Relaxed structures from a DFT study of As on O's site at the perfect basal screw dislocation in ZnO (P63mc)

They can include metastable forms and reference structures, such as a clean host or a free molecule. Learned potentials proposed many of the starting structures, and made any amorphous part.

The defect in the dipole's cell (AsO287Zn288, net moment 1 μB), relaxed in r2SCAN:
576
Lattice="16.8602 -15.5683 1.6174 16.7856 15.5684 -1.618 0 0 12.941" pbc="T T T"
O 23.57 7.467 -0.668
Zn 10.484 8.082 -0.664
O 12.349 7.468 -0.471
Zn 21.714 8.105 -0.469
O 21.717 10.083 -0.463
Zn 12.362 10.663 -0.492
O 21.695 4.906 -0.365
Zn 12.358 5.493 -0.396
O 17.965 7.486 -0.38
Zn 16.095 8.102 -0.381
O 16.099 10.076 -0.394
Zn 17.965 10.702 -0.381
O 16.101 4.881 -0.298
Zn 17.965 5.512 -0.288
O 17.961 12.677 -0.308
Zn 16.091 13.295 -0.31
O 12.334 2.275 -0.181
Zn 21.616 2.937 -0.195
O 17.949 2.291 -0.114
Zn 16.083 2.91 -0.117
O 16.139 -0.299 0.138
Zn 18.007 0.323 0.135
O 21.792 -0.284 0.207
Zn 12.382 0.315 0.2
O 3.934 2.284 0.203
Zn 30.081 2.904 0.185
O 18.004 -2.89 0.308
Zn 16.135 -2.271 0.301
Zn 23.673 0.369 0.325
O 12.385 -2.908 0.386
Zn 21.759 -2.256 0.403
O 10.537 -0.305 0.415
As 26.237 2.135 0.391
Zn 7.714 2.859 0.455
O 23.607 -2.915 0.614
Zn 10.53 -2.269 0.586
O 7.715 4.836 0.582
Zn 26.382 5.406 0.624
O 10.528 -5.513 0.686
Zn 23.612 -4.89 0.653
O 27.35 -5.505 0.92
Zn 6.795 -4.86 0.979
O 6.789 -2.88 1.014
Zn 27.362 -2.35 1.023
Zn 9.549 5.467 1.002
O 9.546 7.447 0.955
Zn 24.525 8.075 0.954
O 24.484 4.898 1.082
O 20.768 7.498 1.15
Zn 13.292 8.086 1.148
O 13.298 10.059 1.128
O 29.226 -2.933 1.217
Zn 4.926 -2.274 1.223
O 27.378 -0.384 1.155
O 13.301 4.873 1.219
O 15.161 7.476 1.236
Zn 18.899 8.11 1.239
O 18.905 10.085 1.235
Zn 15.161 10.694 1.226
Zn 20.773 10.704 1.153
Zn 6.782 0.348 1.288
O 9.486 2.241 1.253
O 18.901 4.894 1.332
Zn 15.164 5.501 1.32
Zn 20.764 5.527 1.259
O 15.159 12.668 1.308
Zn 18.901 13.297 1.311
O 4.938 -0.3 1.428
Zn 29.192 0.319 1.411
Zn 13.282 2.905 1.438
Zn 24.202 2.965 1.351
O 32.956 -0.301 1.467
Zn 1.178 0.322 1.484
O 15.146 2.286 1.5
O 20.735 2.301 1.456
Zn 18.871 2.922 1.506
O 15.177 -13.278 1.739
Zn 18.938 -12.653 1.744
O 13.331 -0.31 1.82
O 18.953 -0.294 1.754
Zn 15.192 0.316 1.752
Zn 20.823 0.34 1.803
Zn 4.88 2.911 1.82
O 18.949 -10.681 1.913
Zn 15.207 -10.067 1.917
O 15.196 -2.892 1.919
Zn 18.944 -2.267 1.923
O 29.198 2.282 1.853
O 13.339 -10.692 2.017
Zn 20.814 -10.062 1.998
O 15.203 -8.09 1.999
Zn 18.946 -7.464 2.003
O 18.947 -5.489 2.001
Zn 15.203 -4.864 2.005
O 20.808 -2.895 2.013
Zn 13.324 -2.281 2.001
O 24.579 -0.303 2.038
Zn 9.549 0.329 2.021
O 6.71 2.247 2.046
O 20.811 -8.089 2.099
Zn 13.341 -7.455 2.085
O 13.338 -5.484 2.103
Zn 20.816 -4.871 2.082
O 9.573 -2.896 2.206
Zn 24.556 -2.267 2.223
Zn 6.762 5.466 2.204
O 9.582 -8.156 2.279
Zn 24.55 -7.498 2.29
O 24.551 -5.521 2.269
Zn 9.587 -4.873 2.298
Zn 27.396 3.016 2.276
O 27.35 4.962 2.31
O 7.735 -5.507 2.59
Zn 26.404 -4.901 2.553
O 26.387 -2.927 2.626
Zn 7.744 -2.251 2.637
O 10.506 4.849 2.618
O 23.568 7.497 2.585
Zn 10.487 8.073 2.575
Zn 23.559 5.534 2.72
Zn 12.353 10.684 2.743
O 3.983 -2.889 2.838
Zn 30.15 -2.281 2.838
Zn 26.347 0.359 2.768
Zn 12.36 5.49 2.839
O 12.352 7.463 2.764
Zn 21.705 8.119 2.769
O 16.101 10.076 2.842
O 21.716 10.093 2.772
O 7.792 -0.279 2.865
Zn 10.482 2.889 2.871
O 16.1 4.882 2.938
O 21.697 4.906 2.882
O 17.965 7.488 2.857
Zn 16.095 8.102 2.854
Zn 17.968 10.701 2.855
O 17.966 12.675 2.928
Zn 16.096 13.291 2.926
O 30.161 -0.311 3.011
O 23.427 2.263 2.983
Zn 17.963 5.514 2.95
O 2.127 -0.3 3.097
Zn 3.991 0.331 3.053
Zn 32.021 0.313 3.093
O 12.336 2.274 3.053
O 17.946 2.292 3.127
Zn 16.08 2.911 3.119
Zn 21.6 2.941 3.113
Zn 16.135 -12.658 3.346
O 18 -13.28 3.359
O 16.135 -0.299 3.371
O 21.726 -0.306 3.446
Zn 12.382 0.313 3.432
Zn 18.003 0.323 3.368
O 3.938 2.282 3.435
Zn 30.174 2.922 3.444
O 16.145 -10.685 3.535
Zn 18.011 -10.059 3.529
O 18.001 -2.892 3.539
Zn 16.133 -2.271 3.535
O 21.754 -10.686 3.613
Zn 12.432 -10.033 3.637
O 18.006 -8.085 3.62
Zn 16.14 -7.462 3.614
O 16.14 -5.488 3.623
Zn 18.008 -4.866 3.616
O 12.386 -2.907 3.62
Zn 21.74 -2.279 3.635
O 10.538 -0.306 3.648
Zn 23.572 0.333 3.603
O 12.4 -8.066 3.705
Zn 21.757 -7.475 3.713
O 21.753 -5.497 3.701
Zn 12.387 -4.882 3.719
Zn 7.716 2.854 3.688
O 23.6 -2.893 3.846
Zn 10.53 -2.27 3.818
O 26.307 2.256 3.763
O 7.716 4.831 3.815
O 23.611 -8.124 3.909
Zn 10.517 -7.494 3.891
O 10.527 -5.509 3.917
Zn 23.615 -4.869 3.883
Zn 26.351 5.529 3.916
O 27.356 -5.519 4.161
Zn 6.797 -4.859 4.204
O 6.79 -2.879 4.246
Zn 27.35 -2.267 4.23
Zn 9.548 5.463 4.236
O 9.543 7.441 4.19
Zn 24.507 8.121 4.208
O 24.529 4.863 4.312
O 29.207 -2.911 4.449
O 27.359 -0.304 4.357
O 20.768 7.498 4.388
Zn 13.291 8.092 4.38
O 13.298 10.065 4.357
Zn 20.775 10.704 4.393
Zn 4.928 -2.275 4.458
Zn 6.784 0.346 4.524
O 9.488 2.239 4.487
Zn 24.539 2.879 4.507
O 13.301 4.87 4.455
Zn 20.76 5.528 4.506
O 15.16 7.477 4.472
Zn 18.899 8.11 4.477
O 18.907 10.085 4.472
Zn 15.161 10.694 4.461
O 15.157 12.667 4.541
Zn 18.904 13.295 4.547
Zn 29.199 0.322 4.626
O 18.898 4.895 4.57
Zn 15.163 5.503 4.556
O 4.94 -0.3 4.663
O 32.97 -0.306 4.704
Zn 1.19 0.32 4.72
O 15.145 2.286 4.737
O 20.708 2.285 4.725
Zn 13.281 2.903 4.674
Zn 18.857 2.924 4.756
O 15.23 -13.288 4.981
Zn 18.942 -12.653 4.972
O 18.926 -0.303 4.996
Zn 15.191 0.317 4.987
O 29.183 2.285 5.036
O 18.95 -10.681 5.145
O 13.33 -0.307 5.054
Zn 20.788 0.328 5.057
Zn 4.883 2.91 5.052
Zn 15.224 -10.052 5.155
Zn 20.816 -10.06 5.229
O 15.204 -8.08 5.235
Zn 18.946 -7.463 5.235
O 18.943 -5.489 5.235
Zn 15.202 -4.866 5.238
O 15.195 -2.894 5.153
Zn 13.325 -2.277 5.233
Zn 18.933 -2.275 5.16
O 24.601 -0.279 5.234
O 13.357 -10.679 5.258
O 20.81 -8.087 5.331
Zn 13.338 -7.455 5.326
O 13.336 -5.484 5.34
Zn 20.813 -4.875 5.319
O 20.797 -2.899 5.254
Zn 9.55 0.328 5.257
O 6.713 2.247 5.282
Zn 27.348 2.932 5.308
O 9.575 -2.89 5.44
Zn 24.561 -2.254 5.447
Zn 6.764 5.463 5.435
O 9.573 -8.069 5.531
Zn 24.553 -7.489 5.522
O 24.558 -5.512 5.496
Zn 9.591 -4.868 5.53
O 27.342 4.892 5.506
O 7.731 -5.473 5.832
Zn 26.41 -4.876 5.774
O 26.395 -2.901 5.841
O 23.571 7.467 5.817
Zn 10.487 8.074 5.803
Zn 7.744 -2.253 5.872
O 10.505 4.848 5.854
Zn 23.576 5.487 5.932
Zn 26.372 0.355 5.982
O 12.352 7.463 5.995
Zn 21.714 8.108 6.008
O 21.718 10.085 6.01
Zn 12.353 10.684 5.974
O 3.987 -2.889 6.075
Zn 30.149 -2.279 6.066
O 7.792 -0.279 6.101
O 23.523 2.26 6.129
Zn 10.48 2.888 6.107
O 21.709 4.893 6.113
Zn 12.358 5.49 6.072
O 17.965 7.486 6.093
Zn 16.095 8.101 6.09
O 16.102 10.075 6.076
Zn 17.968 10.701 6.091
O 30.166 -0.308 6.229
O 16.098 4.883 6.174
Zn 17.962 5.513 6.19
O 17.968 12.675 6.163
Zn 16.098 13.291 6.158
O 2.134 -0.302 6.334
Zn 3.996 0.333 6.288
Zn 32.026 0.316 6.322
O 12.334 2.274 6.289
Zn 21.692 2.919 6.313
O 17.938 2.289 6.373
Zn 16.076 2.912 6.359
O 18.022 -13.282 6.596
Zn 16.167 -12.652 6.591
O 16.125 -0.302 6.61
Zn 17.99 0.322 6.611
Zn 30.156 2.921 6.633
O 21.748 -0.304 6.672
Zn 12.384 0.313 6.67
O 3.948 2.283 6.671
O 16.156 -10.681 6.771
O 21.755 -10.687 6.845
Zn 18.022 -10.055 6.764
O 17.995 -2.894 6.779
Zn 16.127 -2.273 6.772
Zn 23.594 0.349 6.811
O 26.299 2.241 6.847
Zn 12.412 -10.048 6.871
O 12.393 -8.076 6.942
O 18.009 -8.082 6.856
Zn 16.143 -7.458 6.851
Zn 21.758 -7.477 6.946
O 16.138 -5.485 6.859
O 21.755 -5.5 6.935
Zn 18.008 -4.867 6.852
O 12.389 -2.897 6.857
Zn 21.743 -2.279 6.866
O 10.538 -0.303 6.885
Zn 7.714 2.858 6.926
Zn 12.395 -4.868 6.956
O 23.611 -8.127 7.136
Zn 10.531 -7.455 7.143
Zn 23.617 -4.869 7.109
O 23.605 -2.892 7.063
Zn 10.53 -2.267 7.055
O 7.715 4.837 7.052
Zn 26.365 5.507 7.113
O 10.532 -5.481 7.158
O 27.357 -5.518 7.383
Zn 6.791 -4.845 7.45
O 9.548 7.445 7.425
Zn 24.511 8.105 7.434
O 6.788 -2.869 7.486
Zn 27.354 -2.271 7.454
O 24.544 4.845 7.541
Zn 9.55 5.465 7.472
O 27.376 -0.308 7.573
O 20.769 7.487 7.621
Zn 13.291 8.086 7.611
O 13.3 10.06 7.586
Zn 20.774 10.703 7.628
O 29.211 -2.911 7.683
Zn 4.924 -2.269 7.697
O 9.486 2.243 7.725
Zn 24.552 2.86 7.712
O 13.298 4.872 7.691
Zn 20.77 5.513 7.733
O 15.16 7.476 7.707
Zn 18.903 8.107 7.712
O 18.907 10.082 7.708
Zn 15.162 10.693 7.694
Zn 6.783 0.349 7.759
O 18.905 4.89 7.803
Zn 15.161 5.502 7.791
O 15.166 12.666 7.775
Zn 18.901 13.297 7.784
O 4.938 -0.296 7.903
O 32.973 -0.306 7.934
Zn 29.215 0.313 7.852
O 20.749 2.287 7.928
Zn 13.276 2.905 7.91
Zn 1.192 0.321 7.954
O 15.139 2.285 7.973
Zn 18.891 2.916 7.98
O 15.223 -13.283 8.201
Zn 18.955 -12.651 8.212
O 18.937 -0.302 8.226
Zn 15.191 0.318 8.229
O 29.199 2.278 8.235
O 13.329 -0.304 8.294
Zn 20.799 0.332 8.28
Zn 4.881 2.912 8.295
O 18.955 -10.679 8.382
Zn 15.222 -10.052 8.386
O 15.195 -2.893 8.394
Zn 18.936 -2.274 8.393
O 24.608 -0.29 8.443
Zn 27.36 2.934 8.383
O 13.359 -10.681 8.482
Zn 20.822 -10.061 8.465
O 15.206 -8.08 8.47
Zn 18.948 -7.463 8.472
O 18.943 -5.489 8.471
Zn 15.204 -4.866 8.477
O 20.798 -2.903 8.482
Zn 13.326 -2.273 8.474
Zn 9.55 0.33 8.493
O 6.711 2.25 8.519
O 20.812 -8.089 8.564
Zn 13.341 -7.457 8.557
O 13.338 -5.486 8.574
Zn 20.814 -4.878 8.552
O 24.553 -5.529 8.719
O 9.572 -2.882 8.678
Zn 24.559 -2.263 8.672
O 27.352 4.884 8.705
Zn 6.763 5.467 8.675
O 9.58 -8.088 8.755
Zn 24.551 -7.506 8.751
Zn 9.585 -4.857 8.771
Zn 26.404 -4.903 8.997
O 26.388 -2.929 9.05
O 23.572 7.459 9.045
Zn 10.485 8.082 9.041
O 7.731 -5.486 9.065
Zn 7.742 -2.245 9.11
O 10.504 4.851 9.091
Zn 23.582 5.479 9.15
Zn 26.383 0.355 9.178
O 12.35 7.468 9.231
Zn 21.716 8.104 9.237
O 21.718 10.082 9.243
Zn 12.365 10.663 9.211
O 3.983 -2.89 9.311
Zn 30.159 -2.282 9.298
O 7.792 -0.273 9.338
O 23.54 2.247 9.35
Zn 10.479 2.891 9.344
O 21.715 4.887 9.347
Zn 12.357 5.493 9.308
O 17.964 7.485 9.327
Zn 16.095 8.102 9.325
O 16.099 10.076 9.313
Zn 17.966 10.702 9.325
O 16.099 4.881 9.407
Zn 17.962 5.512 9.417
O 17.962 12.676 9.399
Zn 16.092 13.294 9.398
O 30.177 -0.312 9.458
Zn 3.989 0.335 9.527
O 12.332 2.276 9.527
Zn 21.706 2.912 9.538
O 2.125 -0.3 9.576
Zn 32.034 0.316 9.554
O 17.943 2.286 9.588
Zn 16.081 2.909 9.587
O 18.025 -13.282 9.827
Zn 16.17 -12.65 9.81
O 16.137 -0.301 9.847
Zn 18.006 0.32 9.848
Zn 30.185 2.928 9.822
O 21.743 -0.312 9.896
Zn 12.382 0.316 9.908
O 3.936 2.285 9.91
O 26.333 2.254 9.933
O 16.159 -10.68 10
Zn 18.025 -10.054 10
O 18.004 -2.891 10.017
Zn 16.134 -2.273 10.01
Zn 23.592 0.328 10.02
O 21.755 -10.684 10.085
Zn 12.418 -10.045 10.097
O 18.012 -8.081 10.092
Zn 16.146 -7.458 10.086
O 16.142 -5.484 10.096
Zn 18.012 -4.865 10.09
O 12.388 -2.899 10.093
Zn 21.741 -2.284 10.096
O 10.537 -0.303 10.122
O 12.396 -8.074 10.174
Zn 21.752 -7.485 10.185
O 21.743 -5.508 10.173
Zn 12.395 -4.871 10.19
Zn 7.713 2.858 10.162
Zn 23.61 -4.905 10.334
O 23.592 -2.934 10.267
Zn 10.53 -2.268 10.294
O 7.715 4.837 10.288
Zn 26.365 5.509 10.312
O 23.613 -8.12 10.377
Zn 10.531 -7.46 10.37
O 10.531 -5.484 10.39
O 27.352 -5.505 10.624
Zn 27.376 -2.359 10.647
Zn 6.793 -4.849 10.682
O 6.787 -2.872 10.719
O 27.409 -0.39 10.729
Zn 9.548 5.47 10.708
O 9.546 7.45 10.661
Zn 24.51 8.104 10.661
O 24.546 4.843 10.765
O 13.301 10.053 10.829
O 29.235 -2.933 10.916
Zn 4.924 -2.27 10.931
Zn 24.582 2.859 10.918
O 13.299 4.875 10.926
O 15.162 7.473 10.942
O 20.768 7.493 10.852
Zn 13.293 8.08 10.85
Zn 18.9 8.109 10.944
O 18.905 10.084 10.942
Zn 15.16 10.696 10.931
Zn 20.775 10.7 10.861
Zn 6.781 0.349 10.996
O 9.485 2.242 10.961
O 18.899 4.891 11.034
Zn 15.164 5.499 11.026
Zn 20.762 5.521 10.952
O 15.155 12.67 11.013
Zn 18.901 13.296 11.018
O 4.937 -0.297 11.137
Zn 29.22 0.309 11.076
O 20.723 2.277 11.132
Zn 13.281 2.907 11.145
O 32.956 -0.302 11.183
Zn 1.177 0.321 11.195
O 15.144 2.287 11.206
Zn 18.872 2.917 11.201
O 15.243 -13.285 11.424
O 29.263 2.273 11.429
Zn 18.938 -12.655 11.456
O 13.332 -0.307 11.528
O 18.956 -0.299 11.466
Zn 15.193 0.318 11.46
Zn 20.829 0.326 11.524
Zn 4.879 2.912 11.53
Zn 27.441 2.944 11.454
O 18.948 -10.682 11.621
Zn 15.23 -10.052 11.619
O 15.196 -2.893 11.628
Zn 18.947 -2.272 11.632
O 24.531 -0.393 11.644
O 13.366 -10.678 11.705
Zn 20.815 -10.065 11.704
O 15.208 -8.08 11.704
Zn 18.947 -7.46 11.711
O 18.948 -5.485 11.709
Zn 15.204 -4.867 11.713
O 20.815 -2.891 11.73
Zn 13.326 -2.278 11.71
Zn 9.548 0.33 11.729
O 20.809 -8.092 11.804
Zn 13.341 -7.458 11.791
O 13.338 -5.486 11.808
Zn 20.818 -4.869 11.792
O 6.71 2.249 11.754
O 9.573 -2.892 11.914
Zn 24.512 -2.351 11.898
O 27.364 4.904 11.893
Zn 6.762 5.468 11.91
O 9.577 -8.086 11.978
Zn 24.552 -7.489 11.993
O 24.555 -5.506 11.966
Zn 9.589 -4.87 12.01
Zn 26.409 -4.879 12.245
O 7.731 -5.487 12.297
O 26.4 -2.885 12.301
Zn 7.743 -2.252 12.345
Zn 26.38 -0.019 12.33
O 10.505 4.852 12.324
Zn 23.57 5.488 12.363
O 3.983 -2.891 12.545
Zn 30.145 -2.277 12.542
O 23.447 2.284 12.546
O 7.791 -0.278 12.572
Zn 10.481 2.891 12.577
O 30.137 -0.304 12.715
O 2.125 -0.3 12.807
Zn 3.988 0.333 12.761
Zn 32.002 0.322 12.798
O 17.998 -13.281 13.071
Zn 16.132 -12.659 13.068
O 16.147 -10.685 13.242
Zn 18.013 -10.058 13.237
O 21.754 -10.685 13.321
Zn 12.433 -10.044 13.328
O 18.009 -8.084 13.327
Zn 16.142 -7.462 13.325
O 16.142 -5.487 13.331
Zn 18.01 -4.864 13.325
O 12.402 -8.074 13.409
Zn 21.754 -7.482 13.42
O 21.751 -5.506 13.408
Zn 12.387 -4.882 13.424
O 23.613 -8.12 13.611
Zn 10.522 -7.498 13.613
